With r2SCAN+rVV10 with HSE06 band edges, we obtain for Fm-3m Cu (110)/Ama2 Sr$_2$SnS$_4$ (010) (remark: this method failed a lab check: a barrier's change between two metals on one substrate) an n-type barrier height of 0.96 eV and a p-type barrier height of 2.62 eV.

With HSE06, we obtain for NiSi$_2$(001)/Si(001), F interstitial at the interface (1.69×10¹⁴ per cm²) (remark: another sort of site lies lower; an idealized interface; the same calculation in r2SCAN failed its lab check) an n-type Schottky barrier Φ$_{Bn}$ of 0.55 eV and a Φ$_{Bp}$ of 0.60 eV.

Calculations on an Ir (001) coating on Si-ended La$_2$SiO$_5$ (010) (X1 oxyorthosilicate structure) with r2SCAN+rVV10 with HSE06 band edges yield an n-type barrier height of 2.89 eV.

Calculations on the diamond (100)/Hf$_2$Ga interface with r2SCAN with HSE06 band edges (remark: this method failed its lab check) yield an n-type barrier height of 4.32 eV and a p-type barrier height of 0.98 eV.

With r2SCAN with HSE06 band edges, we obtain for the ZnTe (110)/TaN interface (remark: this method failed a lab check: a barrier's change between two contacts on one III–V crystal; this method failed a lab check: a barrier's change between two nitrides or other such compounds on Si or Ge) an n-type barrier height of 0.92 eV and a p-type barrier height of 1.04 eV.

With r2SCAN+rVV10 with HSE06 band edges, we obtain for Pmn21 WTe2(001) on F-43m AlAs(110) (remark: this method failed a lab check: a barrier's change between two metals on one substrate) an n-type barrier height of 0.87 eV and a p-type barrier height of 1.11 eV.

With r2SCAN with HSE06 band edges, we obtain for the CdS (10-10)/Hf$_5$Ga$_3$ interface (remark: this method failed its lab check) an n-type barrier height of -0.16 eV and a p-type barrier height of 2.33 eV.

Calculations on a Ni (001) coating on La$_2$O$_3$ (0001) (A-type sesquioxide structure) with r2SCAN+rVV10 with HSE06 band edges yield an n-type barrier height of 1.77 eV.

With r2SCAN+rVV10 with HSE06 band edges, we obtain for P6$_3$/mmc V$_2$GaC (0001)/R-3m RbLuSe$_2$ (10-14) (remark: this method failed a lab check: a barrier's change between two metals on one substrate) an n-type barrier height of 0.16 eV and a p-type barrier height of 2.50 eV.

With r2SCAN with HSE06 band edges, we obtain for MoP on ZnO(10-10) (remark: this method failed its lab check) an n-type barrier height of -0.15 eV and a p-type barrier height of 2.65 eV.

With r2SCAN with HSE06 band edges, we obtain for the AlGaN$_2$ (0001)/YAs interface (remark: this method failed its lab check) an n-type barrier height of 1.21 eV and a p-type barrier height of 2.98 eV.

With r2SCAN+rVV10 with HSE06 band edges, we obtain for I4/mmm NbGa3(001) on Imma Zn2SnO4(001) [spinel (100)] (remark: this method failed a lab check: a barrier's change between two metals on one substrate) an n-type barrier height of 0.29 eV and a p-type barrier height of 2.52 eV.